With RPBE//rev-vdW-DF2, we obtain for SiH2Cl2 adsorbed on Si-terminated Mo3Si(110) precovered with 8.9 Cl per nm² (1.35 nm² cell) (remark: a rough estimate, and no saddle; the path's top lies elsewhere) an energy to press the molecule through the layer, relative to the gas of 3.40 eV.
Calculations on Rh(CH2CHCH2)(CO)2 on Si-terminated MnP-type RhSi(011) (cell axes b < a < c) pre-covered with 7.6 Cl/nm² (slab cell with a surface area of 1.58 nm²) with optB88-vdW//rev-vdW-DF2 (remark: a rough estimate, and no saddle) yield an energy to press the molecule through the layer, relative to the gas of 0.18 eV.
With rev-vdW-DF2, we obtain for MoF5 adsorbed on Si-terminated tetragonal MoSi2(112) precovered with 6.5 CH3 per nm² (slab cell with a surface area of 1.24 nm²) (remark: the layer has a lower arrangement that the search missed; may include a further rebuilding of the surface; a rough estimate, and no saddle) an energy to press the molecule through the layer, relative to the gas of 0.10 eV.
With rev-vdW-DF2, we obtain for SiH3N(CH3)2 adsorbed on Si-terminated TaSi2(10-12) precovered with 7.9 Br per nm² (slab cell with a surface area of 1.53 nm²) (remark: the layer has a lower arrangement that the search missed; may include a further rebuilding of the surface; a rough estimate, and no saddle; the path's top lies elsewhere) an energy to press the molecule through the layer, relative to the gas of 0.97 eV.
With rev-vdW-DF2, we obtain for Al(C2H5)3 adsorbed on the Al-terminated (001) face of θ-CuAl2 after iodine preadsorption to 6.2 atoms per nm² (slab cell with a surface area of 1.46 nm²) (remark: a rough estimate, and no saddle) an energy to press the molecule through the layer, relative to the gas of 0.91 eV.
Calculations on Ir(MeCp)(chd) adsorbed on Ir(211) precovered with 7.7 NH per nm² (1.82 nm² cell, chd: 1,3-cyclohexadiene) with rev-vdW-DF2 (remark: a rough estimate, and no saddle; the path's top lies elsewhere) yield an energy to press the molecule through the layer, relative to the gas of 0.86 eV.
Calculations on H2 adsorbed on NH-precovered Ru(0001) with 9.8 NH per nm² (slab cell with a surface area of 1.02 nm²) with r2SCAN+rVV10//rev-vdW-DF2 (remark: a rough estimate, and no saddle) yield an energy to press the molecule through the layer, relative to the gas of 0.23 eV.